We ran DFT (PBEsol) on trigonal VNi₂Ga₂ in P3̄m1 and found that its max. atomic moment is 0.92 Bohr magnetons, its saturation magnetisation μ_0M_s is 0.21 T, its unsigned degree of spin polarisation at E_F is 65 % and its ferromagnetic stabilization energy relative to the lowest competing magnetic order is 7 meV per magnetic atom.